According to PBEsol, zinc blende BN has a density of 3.512 g/cm3, a mean nearest-neighbour distance of 1.562 Å, a unit cell dimension a of 3.607 Å and an average B-site bond length (4 nearest neighbors) of 1.562 Å. In experiments on BN (F-43m), the density is 3.48 g/cm³ (cubic, zincblende, theoretical density) and a = 3.615 Å (cubic (fcc)).
According to rigid-ion Morse (force field), ordered Sn0.5Ge0.5O2 (space group #65) (P = 2.5 GPa) (remark: without LO-TO splitting) has an ω_max(Γ) of 931 cm^-1.
At the MACE-MPA-0 (machine-learned potential) level, PdPtFe2 (space group #123) shows a G_VRH of 79.45 GPa, a modulus of elasticity (Hill average) of 208.6 GPa, an elastic stiffness c11 of 265.7 GPa, an elastic stiffness c12 of 160.7 GPa, an elastic stiffness c13 of 148.5 GPa and an elastic stiffness c33 of 233.2 GPa.
At the LDA level, Co3RuSi4 (space group #146) shows an electronic density of states near the Fermi level (within about 0.2 eV) of 0.733 states/eV per atom, a DOS spin polarization near E_F of -8.24 % and a highest spin moment of any atom of 0.091 μ_B.
At the r2SCAN level, Sc3In2N5 (space group I4/mmm) shows a conduction-band effective mass of 0.35 m_e.
According to PBE, AlSnCoRu (space group #99) (ε_biax = +2% in the (001) plane) has an electronic density of states near the Fermi level (within about 0.2 eV) of 0.368 states/eV per atom, a DOS spin polarization near E_F of 3.20 %, a highest spin moment of any atom of 0.550 μ_B, a strain energy of 10.55 meV/atom and an average in-plane stress (σ_xx + σ_yy)/2 (tensile > 0) of 5.734 GPa.
At the PBE level, VAlZn4O8 (space group #10) (+1.6% strain applied along the [001] axis) shows a strain energy of 1.236 meV/atom and a σ_uniaxial (tensile > 0) of 2.809 GPa.
According to PBEsol, Zn3Rb2GeAs4 (space group #21) (ε_biax = +2% in the (001) plane) has a strain energy of 2.200 meV/atom and an average in-plane stress (σ_xx + σ_yy)/2 (tensile > 0) of 0.793 GPa.